First-principles data

K3Pu(BO3)2 (space group C2/m)
functional: r²SCAN
electron mass (along b): 3.3 m_e
electron mass (at 2° from the normal to the bc plane): 3.5 m_e
electron mass (at 2° from c): 12 m_e

CsHoHgTe3 (space group Cmcm)
functional: r2SCAN+rVV10
electron mass (along a): 0.21 m_e
electron mass (along c): 0.43 m_e
electron mass (along b): 0.96 m_e

RbNaZn2Sb2 (space group P-3m1)
functional: r2SCAN+rVV10
electron mass (in the ab plane): 0.063 m_e
electron mass (along c): 19 m_e

KOsBr6 (space group C2/c)
functional: r2SCAN+rVV10
electron mass (at 6° from [101]): 1.3 m_e
electron mass (at 12° from [10−1]): 3.0 m_e

KNdSiSe4 (space group P21)
functional: r2SCAN+rVV10
electron mass (along b): 0.69 m_e
electron mass (at 2° from a): 0.99 m_e
electron mass (at 2° from the normal to the ab plane): 9.4 m_e

Cs3Hg2MnCl9 (space group R-3m)
functional: r2SCAN+U+rVV10
electron mass (in the ab plane): 0.30 m_e
electron mass (along c): 1.6 m_e

Rb2Y2TiSe6 (space group C2/m)
functional: r2SCAN+rVV10
electron mass (along b): 1.5 m_e
electron mass (at 2° from a): 1.7 m_e
electron mass (at 2° from the normal to the ab plane): 9.4 m_e

Co2O3 (space group Pbca)
functional: r2SCAN+U
electron mass (along b): 1.5 m_e
electron mass (along a): 2.4 m_e
electron mass (along c): 14 m_e

Tl2ThI2Br4 (space group C2/m)
functional: r2SCAN+rVV10
electron mass (at 19° from c): 1.1 m_e
electron mass (at 19° from the normal to the bc plane): 1.9 m_e
electron mass (along b): 3.9 m_e

CaTiTeO6 (space group P312)
functional: r²SCAN
electron mass (in the ab plane): 0.72 m_e
electron mass (along c): 3.0 m_e

Gd2SiAt2 (space group P-3m1)
functional: r2SCAN+rVV10
electron mass (in the ab plane): 0.28 m_e
electron mass (along c): 1.8 m_e

K2H2S (space group I4/mmm)
functional: r²SCAN
electron mass (in the ab plane): 1.5 m_e
electron mass (along c): 0.28 m_e

ramsdellite TiO2
functional: r²SCAN
electron mass (along b): 1.6 m_e
electron mass (along a): 2.8 m_e
electron mass (along c): 6.0 m_e
experiment: TiO2 (anatase, I41/amd): electron mass = 1 m_e (approximate)

BaCdCoF6 (space group P-31c)
functional: r2SCAN+U
electron mass (in the ab plane): 0.56 m_e
electron mass (along c): 0.63 m_e

Cs2NaCrBr6 (space group P-3m1)
functional: r2SCAN+U+rVV10
electron mass (in the ab plane): 2.1 m_e

MgCdS2 (space group P3m1)
functional: r²SCAN
electron mass (in the ab plane): 0.22 m_e
electron mass (along c): 0.19 m_e

Sr3FeSbO7 (space group I4mm)
functional: r2SCAN+U
electron mass (in the ab plane): 0.53 m_e
electron mass (along c): 1.3 m_e

AgCu2SiF8 (space group P-1)
functional: r²SCAN
electron mass (at 15° from [10−1]): 14 m_e
electron mass (at 11° from b): 30 m_e

Y2NiTiO6 (space group R3)
functional: r2SCAN+U
electron mass (in the ab plane): 6.7 m_e
electron mass (along c): 8.1 m_e

K3NO4 (space group Pnma)
functional: r²SCAN
electron mass (along c): 0.56 m_e
electron mass (along b): 0.59 m_e
electron mass (along a): 0.62 m_e

Ag3SeF (space group R3)
functional: r²SCAN
electron mass (in the ab plane): 0.58 m_e
electron mass (along c): 0.37 m_e

(NH4)2Mn(SO4)F3 (space group P21/c)
functional: r2SCAN+U+rVV10
electron mass (at 3° from the normal to the bc plane): 27 m_e

Rb3MoF7 (space group Cm)
functional: r2SCAN+U
electron mass (along b): 3.8 m_e
electron mass (at 8° from the normal to the ab plane): 19 m_e

Li3CuAl2O6 (space group C2/m)
functional: r²SCAN
electron mass (along a): 3.4 m_e
electron mass (along b): 5.3 m_e